the (100) Ag2AuSe4Si surface in #121 (film thickness 14.4 Å) was studied in BEEF-vdW (remark: doubtful: it includes the strain energy of another functional's geometry), where its surface energy σ equals 0.2 J m-2. the (001) Bi3GaO6 surface in #14 (film thickness 8.1 Å) was studied in SevenNet-l3i5 (machine-learned potential), where its surface energy σ equals 0.3 J m-2. the (100) AgCaS3Y surface in #11 (film thickness 21.9 Å) was studied in HSE06, where its surface energy σ equals 0.8 J m-2. Within PBEsol, the (110) LaNb2O6 surface in #12 (film thickness 3.7 Å) is found to have a surface energy σ of 0.8 J m-2. Within PBEsol, the (110) surface of CoAgCu4 in P4mm (5.5 Å film) is found to have a surface energy σ of 1.7 J m-2. The (11-20) surface of Hf3RhS6 in R-3 (6.1 Å film) was studied in HSE03 (remark: doubtful: it includes the strain energy of another functional's geometry), where its surface energy σ equals 0.6 J m-2. Within r2SCAN, the (110) Pd2Ti3 surface in #123 (film thickness 6.0 Å) is found to have a surface energy σ of 1.9 J m-2. the (11-20) Cu3Sn surface in #194 (film thickness 5.5 Å) was studied in PBEsol, where its surface energy σ equals 1.1 J m-2. the (100) Cu4Pt5 surface in #139 (film thickness 8.1 Å) was studied in r2SCAN+SOC (remark: doubtful: it includes the strain energy of another functional's geometry), where its surface energy σ equals 1.9 J m-2. Within HSE06, the (010) Al4Co2Ru3Ta surface in #38 (film thickness 4.2 Å) (remark: doubtful: it includes the strain energy of another functional's geometry) is found to have a surface energy σ of 2.3 J m-2. Within HSEsol, the (110) AsO4Pd surface in #109 (film thickness 4.6 Å) (remark: doubtful: it includes the strain energy of another functional's geometry) is found to have a surface energy σ of 0.5 J m-2. the (010) AlCoLa surface in #12 (film thickness 8.9 Å) was studied in SevenNet-0 (machine-learned potential), where its surface energy σ equals 1.3 J m-2.